CO2 [P42/mnm] was studied in rVV10, where its ΔE relative to Pnma equals -4.26 meV atom⁻¹.
Within PET-OMAD-S (machine-learned potential), elemental bismuth [Pnma, no. 62] (P21/m starting geometry) is found to have a ΔE relative to Pnma of 0.00 meV atom⁻¹.
Within LDA, LuFeSi [Cmcm, no. 63] (remark: doubtful: it includes the strain energy of another functional's geometry) is found to have a ΔE relative to Pnma of 69.86 meV atom⁻¹.
Within LDA, palladium monosilicide [Pm3̄m, no. 221] (remark: doubtful: it includes the strain energy of another functional's geometry) is found to have a ΔE relative to Pnma of 286.3 meV atom⁻¹.
Within rigid-ion Morse (force field), tetragonal CaTiO3 [I4/mcm] is found to have a ΔE relative to Pnma of 10.73 meV atom⁻¹.
hafnium monosilicide [P6₃/mmc, no. 194] was studied in HSE06 (remark: doubtful: it includes the strain energy of another functional's geometry), where its ΔE relative to Pnma equals 705.6 meV atom⁻¹.
Within LDA (VWN), ZrPdGe [P6₃mc, no. 186] (remark: doubtful: it includes the strain energy of another functional's geometry) is found to have a ΔE relative to Pnma of 96.64 meV atom⁻¹.
Within PBEsol, HfNiGe [P2₁/m, no. 11] is found to have a ΔE relative to Pnma of 4.08 meV atom⁻¹.
Within PET-OMat-S (machine-learned potential), La₃Cu [Imm2, no. 44] is found to have a ΔE relative to Pnma of 43.04 meV atom⁻¹.
Within r²SCAN+rVV10, PbCl2-type tin dichloride (P21/c starting geometry) is found to have a ΔE relative to Pnma of 0.01 meV atom⁻¹.
iron monoaluminide [Pm3̄m, no. 221] was studied in MEAM (force field), where its ΔE relative to Pnma equals -49.29 meV atom⁻¹.
CsPbBr3 [R-3c] was studied in PBE0-1/3 (remark: doubtful: it includes the strain energy of another functional's geometry), where its ΔE relative to Pnma equals 3.19 meV atom⁻¹.